DFT results

formula; system; method; remark; result
Si-substituted α-Ga2O3 (R-3c) ([Si] = 1.3×10²¹ cm⁻³, 3.12% of Ga sites); periodic dopants in the neutral charge state, lattice vectors of the r2SCAN-relaxed undoped host, spin-orbit effects omitted; HSE06 on r2SCAN geometries; not checked against measurements; "shift of the valence band edge on doping (aligned at the host's cores) -0.014 eV; spectral weight kept by the valence band edge 95 %; share of the valence band edge on Si 0.0 %; shift of the conduction band edge on doping (aligned at the host's cores) -0.197 eV; spectral weight kept by the conduction band edge 99 %; share of the conduction band edge on Si 1.1 %"
Mo-doped Zn2SnO4 (P4122), 12.5% Mo_Sn, 1.5×10²¹ cm⁻³; periodic dopants in the neutral charge state, lattice vectors of the r2SCAN-relaxed undoped host, spin-orbit effects omitted; r2SCAN; not checked against measurements; "shift of the valence band edge on doping (aligned at the host's cores) -0.014 eV; spectral weight kept by the valence band edge 97 %; share of the valence band edge on Mo 0.3 %; spin splitting of the valence band edge (minority minus majority) 0.015 eV; shift of the conduction band edge on doping (aligned at the host's cores) 0.155 eV; spectral weight kept by the conduction band edge 94 %"
MgZnO2 (Pmc2₁) with 6.25% Zr substitution for Zn (1.3×10²¹ cm⁻³); ordered alloy, periodic dopants in charge state q = 0, undoped lattice parameters from r2SCAN, w/o SOC; HSE06 on r2SCAN geometries; not checked against measurements; "shift of the valence band edge on doping (aligned at the host's cores) -0.073 eV; spectral weight kept by the valence band edge 83 %; share of the valence band edge on Zr 0.1 %"
R3m γ-InSe with 2% Sn_In (Sn concentration 3.4×10²⁰ cm⁻³); bulk layered crystal, periodic array of neutral dopants, site beside 3 Se and 1 In (in its layer's upper half, along z), at the undoped r2SCAN+rVV10 lattice, site symmetry m, no spin-orbit coupling; LAK on r2SCAN+rVV10 geometries; "not checked against measurements; another form is close in energy, and other methods may prefer it"; "shift of the valence band edge on doping (aligned at the host's cores) -0.012 eV; spectral weight kept by the valence band edge 99 %; share of the valence band edge on Sn 0.4 %; spin splitting of the valence band edge (minority minus majority) 0.007 eV"
zinc-doped GaAlAs2 (P-4m2) with [Zn_Al] = 1.4×10²¹ cm⁻³ (12.5% of that sublattice); ordered alloy, periodic dopants in charge state q = 0, undoped lattice parameters from r2SCAN, w/o SOC; HSE06 on r2SCAN geometries; not checked against measurements; "shift of the valence band edge on doping (aligned at the host's cores) 0.167 eV; spectral weight kept by the valence band edge 95 %; share of the valence band edge on Zn 3.1 %; shift of the conduction band edge on doping (aligned at the host's cores) 0.065 eV; spectral weight kept by the conduction band edge 99 %; share of the conduction band edge on Zn 0.6 %"
heavily doped SiGe (F-43m) with 1.56% substitution of Ge by O ([O] = 3.7×10²⁰ cm⁻³); ordered alloy, periodic array of neutral dopants, at the undoped r2SCAN lattice, site symmetry mm2, no spin-orbit coupling; r2SCAN; not checked against measurements; "shift of the valence band edge on doping (aligned at the host's cores) -0.055 eV; spectral weight kept by the valence band edge 86 %; share of the valence band edge on O 0.4 %; shift of the conduction band edge on doping (aligned at the host's cores) -0.029 eV; spectral weight kept by the conduction band edge 85 %; share of the conduction band edge on O 1.8 %"
Zr-doped Zn2SnO4 (P4122), 25% Zr_Sn, 3.1×10²¹ cm⁻³; periodic dopants in the neutral charge state, lattice vectors of the r2SCAN-relaxed undoped host, spin-orbit effects omitted; LAK on r2SCAN geometries; not checked against measurements; "shift of the valence band edge on doping (aligned at the host's cores) -0.022 eV; spectral weight kept by the valence band edge 98 %; share of the valence band edge on Zr 0.2 %; shift of the conduction band edge on doping (aligned at the host's cores) 0.314 eV; spectral weight kept by the conduction band edge 88 %; share of the conduction band edge on Zr 1.3 %"
GaP (F-43m) with Mg on 1.56% of the Ga sites (3.9×10²⁰ cm⁻³); periodic array of neutral dopants, at the undoped r2SCAN lattice, no spin-orbit coupling; r2SCAN; not checked against measurements; "shift of the valence band edge on doping (aligned at the host's cores) 0.043 eV; spectral weight kept by the valence band edge 96 %; share of the valence band edge on Mg 0.3 %; shift of the conduction band edge on doping (aligned at the host's cores) 0.028 eV; spectral weight kept by the conduction band edge 99 %; share of the conduction band edge on Mg 0.1 %"
anatase TiO2 (I41/amd) with Hf on 3.12% of the Ti sites (9.1×10²⁰ cm⁻³); periodic array of neutral dopants, at the undoped r2SCAN lattice, no spin-orbit coupling; r2SCAN; not checked against measurements; "shift of the valence band edge on doping (aligned at the host's cores) -0.010 eV; spectral weight kept by the valence band edge 99 %; share of the valence band edge on Hf 0.2 %; shift of the conduction band edge on doping (aligned at the host's cores) 0.022 eV; spectral weight kept by the conduction band edge 97 %; share of the conduction band edge on Hf 0.5 %"
Ta-doped Zn2SnO4 (P4122), 12.5% Ta_Sn, 1.5×10²¹ cm⁻³; periodic dopants in the neutral charge state, lattice vectors of the r2SCAN-relaxed undoped host, spin-orbit effects omitted; HSE06 on r2SCAN geometries; not checked against measurements; "shift of the valence band edge on doping (aligned at the host's cores) -0.072 eV; spectral weight kept by the valence band edge 97 %; share of the valence band edge on Ta 0.1 %; shift of the conduction band edge on doping (aligned at the host's cores) -0.065 eV; spectral weight kept by the conduction band edge 97 %; share of the conduction band edge on Ta 0.9 %"
GaN (P63mc) with In on 1.39% of the Ga sites (6.1×10²⁰ cm⁻³); periodic array of neutral dopants, at the undoped r2SCAN lattice, no spin-orbit coupling; r2SCAN; not checked against measurements; "shift of the valence band edge on doping (aligned at the host's cores) 0.005 eV; spectral weight kept by the valence band edge 99 %; share of the valence band edge on In 0.5 %; shift of the conduction band edge on doping (aligned at the host's cores) -0.017 eV; spectral weight kept by the conduction band edge 100 %; share of the conduction band edge on In 1.4 %"
InAs (F-43m) with Sb on 1.56% of the As sites (2.8×10²⁰ cm⁻³); periodic array of neutral dopants, at the undoped r2SCAN+rVV10 lattice, no spin-orbit coupling; LAK on r2SCAN geometries; not checked against measurements; "shift of the valence band edge on doping (aligned at the host's cores) 0.021 eV; spectral weight kept by the valence band edge 98 %; share of the valence band edge on Sb 3.7 %; shift of the conduction band edge on doping (aligned at the host's cores) 0.020 eV; spectral weight kept by the conduction band edge 99 %; share of the conduction band edge on Sb 0.6 %"